We ran r2SCAN+rVV10 on Rb3Tl2Br5 [C2/m] and found that its average volume of rubidium atoms by Bader partitioning is 29.2 Å³, its average volume of thallium atoms by Bader partitioning is 34.0 Å³ and its average volume of bromine atoms by Bader partitioning is 44.9 Å³.

We ran DFT-r2SCAN on SnAl2Y5 [I4/mcm] and found that its average volume of yttrium atoms by Bader partitioning is 20.3 Å³, its average volume of aluminum atoms by Bader partitioning is 35.3 Å³ and its average volume of tin atoms by Bader partitioning is 46.1 Å³.

We ran r2SCAN+rVV10 on La3SiN [Pnma] and found that its average volume of lanthanum atoms by Bader partitioning is 24.4 Å³, its average volume of silicon atoms by Bader partitioning is 36.6 Å³ and its average volume of nitrogen atoms by Bader partitioning is 14.9 Å³.

We ran DFT-r2SCAN on ZnCa2BaF8 [P-1] and found that its average volume of barium atoms by Bader partitioning is 23.6 Å³, its average volume of calcium atoms by Bader partitioning is 12.1 Å³, its average volume of zinc atoms by Bader partitioning is 9.8 Å³ and its average volume of fluorine atoms by Bader partitioning is 15.1 Å³.